DFT results

Within DFT-r2SCAN, tetragonal GaLa3Zn2 [P4/mmm] is found to have a logarithmic volume derivative of the magnetic moment of 3.88 and a B of 49.8 GPa. Within r2SCAN+U+rVV10, triclinic Cl8CrH2Tl [P-1] is found to have a hull distance of 39 meV/atom, a theoretical density of 3.33 g/cm³ and a heat of formation with spin-orbit effects included of -0.907 eV per atom.